DFT results

Formula; Space group; System; Method; Surface energy σ [J/m2]
trigonal Sc₂SnO; No. 152; (101̄0) slab; r²SCAN; 1.10
cubic Ba₂TiTaO₆; No. 225; (211) slab; r²SCAN; 1.32
low-temperature phase manganese bismuthide; No. 194; (112̄2) slab; r²SCAN; 0.60
monoclinic Tl(OH)F₂·H₂O; No. 8; (311̄) slab; r2SCAN+rVV10; 0.58
orthorhombic Cd₄Te₃Se; No. 31; (120) slab; r²SCAN; 0.25
NbTeBr; C2/m; (100) surface; r2SCAN+D4; 0.13
corundum-type divanadium trioxide; -; (0001) slab; r²SCAN; 1.57
monoclinic Ca₄ScGa₃O₁₀; No. 14; (010) slab; r²SCAN; 1.27
rhombohedral Sc₁₅VRu₈OsPt₇; No. 160; (101̄4) slab; GGA-PBEsol; 1.98
triclinic Cu₂B₂O₅; No. 2; (011̄) slab; r2SCAN+U+rVV10; 0.43
cubic NiGaGe; No. 216; (100) slab, NM calculation; r²SCAN; 1.49
cubic LiPt₂Be; No. 225; (331) slab; GGA-PBEsol; 2.06
tetragonal Ti₂Ta₃Au₂; No. 139; (001) slab; r²SCAN; 1.51
orthorhombic MnIr₂; No. 63; (001) slab; r²SCAN; 2.20
kyanite-type Al2GeO5; P-1; (001) surface; r²SCAN; 1.20
rock-salt scandium(III) nitride; -; (100) slab; r²SCAN; 1.36